Computed values

gaseous RuCpH(CO) (name: carbonyl(cyclopentadienyl)hydridoruthenium) was studied in B2GP-PLYP-D3(BJ)//ωB97X-D3(BJ) (remark: not checked against measurements), where its vertical IP equals 7.77 eV, its ionization energy (adiabatic) equals 7.35 eV, its VEA equals 1.21 eV, its AEA equals 1.54 eV and its anion VDE equals 1.89 eV.